Cr-Mn compound Cr3Mn2 (I4/mmm), (001) surface | r2SCAN+rVV10 | work function φ 4.0 eV
Fe-Ga-Al compound Fe6GaAl5 (Cmmm), (100) surface | r2SCAN | work function φ 4.5 eV
magnesium vanadium molybdenum nitride (MgVMo3N6) (P-6c2), (11-20) surface | PBEsol | work function φ 3.9 eV
YPaIr (Pnma), (201) surface | r2SCAN | work function φ 3.4 eV
AgSbTe (P-1), (011) surface | r2SCAN+rVV10 | work function φ 4.8 eV
CmNi(111) (Cmcm) | r2SCAN | work function φ 3.2 eV
V2(CN2)N2(010) (Cmc2_1) | r2SCAN | work function φ 5.3 eV
hafnium titanium chromium germanide (HfTiCr2Ge2) (P-62m), (10-12) surface | r2SCAN | work function φ 3.7 eV
Y-Zn compound YZn2 (Imma), (121) surface | r2SCAN | work function φ 3.6 eV
Pt-In compound PtIn3 (Immm), (031) surface | r2SCAN | work function φ 3.9 eV
iron monosilicide(510) (C2/m) | r2SCAN | work function φ 4.6 eV
Mn-Zn compound MnZn2 (Fd-3m), (331) surface | r2SCAN | work function φ 4.0 eV